formula	symmetry	system	method	relative enthalpy ΔH (vs. fluorite phase) [meV/atom]
anatase TiO2	I41/amd	at 6 GPa	Buckingham (force field)	-18.18